Simulation summary

HF2⁻-induced splitting of the Ti–N bond in the oxidized titanium nitride surface model Ti(OH)3-NHTi(OH)3 under aqueous conditions, pathway with the entering group first bound to the metal, at 1 M etchant with 3 more explicit waters by B3LYP-D4/C-PCM (remark: this method missed its lab check; the metal has fewer neighbors than in many solids, so may react far more easily than its film; the metal may hold too few waters; ωB97M-V's barriers on metals are below measured ones; forms with a further bridge, which can be much lower, were left out) → Gibbs free energy rise ΔG (25 °C, between the two barrier-defining points of ωB97M-V) 36.9 kJ/mol
rocksalt MgO, substitutional B impurity at the Mg site (B_Mg), charge 0, spin 1/2, about C3v symmetry, nucleus: O with 5 Mg at 1.96 to 2.06 Å, 2.76 Å from the atom with the most spin, mean of 3 alike by HSE06 → site-projected net spin of p character (PAW sphere) 0.021 electrons
a Si dangling bond (backed by three O) with added F near the interface of SiO2 on Si(001), 3.1 Å into the amorphous SiO2 from interface 1 by r2SCAN (remark: one site in one model; the site was built around H, so may be tight; a lower structure may be missing; not checked against measurements) → ΔE_pass (molecular F2 reference, EF at Si midgap, negative if exothermic) -6.28 eV, energy of passivation by HF with elimination of 1/2 H2 (EF midway between the Si VBM and CBM, negative if exothermic) -3.46 eV
bare molybdenum(110), trimethylindium adsorbed on a full inhibitor layer of aniline (bound by aniline → C6H6N* + ½ H2; 2.6 per nm²), less one molecule per cell,, 1.54 nm² surface unit cell by optB88-vdW//r2SCAN+rVV10 (remark: not checked against measurements) → non-dissociative adsorption energy (negative if bound) -1.95 eV
gaseous Ni(OH)(acac)⁺, doublet, cation of: (acetylacetonato)(hydroxo)nickel by ωB97X-D3(BJ) (remark: a ground state's spin is unsure) → zero point energy (ZPE) 3.383 eV
O vacancy with added 2 H near the interface of amorphous SiO2 on amorphous InGaZnO4 (model 2), within non-crystalline SiO2, 5.7 Å from interface no. 2 by HISS (remark: one site in one model; not checked against measurements) → total binding energy with respect to 2 isolated H atoms (positive = stable), with the charge state held at +2 4.45 eV, total binding energy with respect to 2 isolated H atoms (positive = stable), with the charge state held at 0 6.76 eV, E_bind(2 H) referenced to free atoms, positive for binding, at EF = EC of a-InGaZnO4 6.76 eV
Pt_2 on monolayer h-BN, adsorption only, no surface reaction by HSE06+D3(BJ)//r2SCAN+rVV10 (remark: the same calculation in r2SCAN+rVV10 missed its lab check) → energy of the heaped or upright form less the flat-lying form -0.21 eV
oxidation of Si(OH)3-SiH3 (a cluster analogue of silicon) at its Si-Si linkage by H2O2 plus NH3 in aqueous media, 1 mol dm⁻³ preassociated etchant, 3 further water molecules treated explicitly, oxidation in more than one elementary step by B3LYP-D4/C-PCM (remark: this method missed its lab check) → Gibbs free energy rise ΔG (25 °C, between the two barrier-defining points of ωB97M-V) 45.9 kJ/mol
Pb_S in free-standing monolayer 2H-WS2 by r2SCAN+rVV10 → equilibrium charge state at midgap 0.00 e
ferromagnetic Ni(111) slab with one Cl-for-Ni substitution 4.0 Å below the surface by r2SCAN+rVV10 on rescaled rev-vdW-DF2 geometries (remark: the same calculation in rev-vdW-DF2 missed its lab check on pure metals) → ΔE_sub for μ(Cl) = E(HCl gas) − ½ E(H2 gas) and μ(Ni) = E(FM solid Ni) 3.21 eV
hydroxylated α-Al2O3(0001) with a bridging OH density of 15.3 nm⁻², band of the Hf-O stretch of O bonded to two Al and Hf (mixed with the skeletal bend at Al bonded to six O; Al-O stretch of O bonded to two Al and Hf; one mode per cell) at the reacting site after the step O-HfCl3* + H2O → O-HfCl2(OH)* + HCl (earlier: HfCl4 binds at O-H and loses Cl as HCl), 1.4 nm² supercell by r2SCAN+rVV10 (remark: the product may have lower forms) → mean bond length ⟨r⟩ of the stretching bonds 1.979 Å, longitudinal Cartesian force constant between the bonded atoms 15.0 eV/Å², contribution of the assigned motion to the band 33 %
clean (101) facet of anatase-phase TiO2, ordered monolayer of the thiol C12H23F3S (R-SH → RS* + H*, R = 12,12,12-trifluorododecyl, H* on a surface anion), coverage 3.45 molecules nm⁻², 2 per surface cell by BEEF-vdW on rev-vdW-DF2 geometries (remark: not checked against measurements; protons moved, so the layer isn't quite the equation's product) → grafting energy per molecule from the vapour onto the ungrafted surface (favourable when negative) -1.41 eV